PBEsol run on In2Sc3GaN6 (Cm) (remark: doubtful: the cell and its end members may not have kept one structure) finished: energy of mixing from InGa2N3 and InSc2N3 in the Cm structure = 61.93 meV/atom
LDA run on orthorhombic KMnFeAs2 (No. 67) (remark: doubtful: it includes the strain energy of another functional's geometry) finished: formation energy = -0.32 eV per atom